{"formula": "an antiparallel bilayer of CdI2-type ZnBr2 on SnS2 in AbC CbA stacking", "case": "sites lettered from the bottom, anions in capitals, strained to a common lattice", "xc": "optB86b-vdW", "remark": "not checked against measurements; sensitive to the choice of valence shells", "total energy minus that of the AbC AcB-stacked structure [meV per unit cell]": 66.38, "interlayer distance between facing atomic planes [Å]": 3.745}